ordered Sn₀.₁₂₅Si₀.₈₇₅ [P4̄m2, #115] by GFN1-xTB (tight binding) → lowest zone-center optical phonon frequency (negative if imaginary) 59.61 cm-1